crystal  symmetry  theory  formation energy [eV per atom]
monoclinic As6HfSc2Sr3  C2/m  r2SCAN+rVV10  -1.33
V2Mn4Ga3C3  C2/c  r2SCAN  -0.29
TmNi4B  P6/mmm  r2SCAN  -0.51
Mn3Cr3Sn2O16  Cm  r2SCAN+U  -1.84
tetragonal GaRh2Ta  I4/mmm  r2SCAN  -0.72
monoclinic C15H14N4O  P2_1  r2SCAN+rVV10  0.00
orthorhombic BCoMo  Pnma  r2SCAN  -0.38
cubic Al16Ir7Sc6  Fm-3m  r2SCAN  -0.95
trigonal Li3NdSb2  P-3m1  r2SCAN  -1.00
tetragonal Ac2CrO6Zn  P4/mmm  r2SCAN+U  -2.91
RbCrP2Se7  C2  r2SCAN+rVV10  -0.53
tetragonal CaHfPd2  P4/mmm  r2SCAN  -0.71